Calculated properties

Task: estimate the PBEsol result for Mg₃ZnSTe₃ (space group R3m, #160).
Answer: conduction-band effective mass 0.18 m0